Computed values

LAK on r2SCAN geometries run on amorphous Ga-Zn mixed oxide with a molar Ga-to-Zn ratio of 1:2, Zn atom (bonded to 4 O; to 5 O without the defect; 3.81 Å from the defect) at an O vacancy holding two H (charge 0; as two H on metals; the missing O was bonded to 4 Zn; nearest metals Zn at 1.6 Å, Zn at 1.8 Å, Zn at 2.3 Å, Zn at 2.6 Å and Zn at 3.4 Å) (remark: such values missed their lab check; a learned potential made the glass) finished: quadrupole coupling C_Q of ⁶⁷Zn = 9.6 MHz
r²SCAN run on amorphous Ga-Zn mixed oxide with a molar Ga-to-Zn ratio of 1:5, Zn atom (bonded to 4 O at 1.93 to 2.15 Å), melt-quench model no. 5, without defects (remark: such values missed their lab check; a learned potential made the glass) finished: quadrupole coupling C_Q of ⁶⁷Zn = 24.7 MHz, field-gradient asymmetry η = 0.51